Computed values

Compound & System & Theory & Remark & Log10 of the uptake rate on W(110) over that on Si3N4 (150 °C) \\
\hline
clean W(110) vs. a-Si3N4 bearing 4.3 NH2/nm² and 4.3 NH/nm² & initial uptake of bis(ethylbenzene)molybdenum after the inhibitor trimethoxy(propyl)silane (100 Pa; a full layer wherever it stays), precursor supplied at 10 Pa & transition-state theory on rev-vdW-DF2//r2SCAN+rVV10 (no better than guessing on published processes) & this method missed its lab check on sticking probabilities; first steps on ideal surfaces, not a film's selectivity; one patch of a glass that a learned potential made; the slab has a lower form; this approach missed its lab check on selectivity & -3.8 \\